PBEsol gives the band of the Si-O stretch of O bonded to Hf and Si (mixed with the Hf-O stretch of O bonded to Hf and Si; one mode per cell) at the reacting site before the step O-HfCl3* + N2H4 → O-HfCl2(NHNH2)* + HCl (earlier: HfCl4 binds at O-H and loses Cl as HCl) on SiO2(101) (α-cristobalite, 4.9 single silanols/nm²) (1.6 nm² cell) (remark: such values missed their lab check in r2SCAN+rVV10) a band position (harmonic approximation) of 1009 cm^-1.
PBEsol predicts that the band of the Ge-Si stretch of SiH3 bonded to Ge (one mode per cell) at the reacting site after the step SiH3CH3(g) → SiH3* + CH3* (at the two atoms of one dimer (bare Ge and bare Ge)) on H/Si(001)-(2×1) (fully covered apart from the reacting sites) (2.4 nm² cell) (remark: the product may have lower forms) has a band position (harmonic approximation) of 342 cm^-1.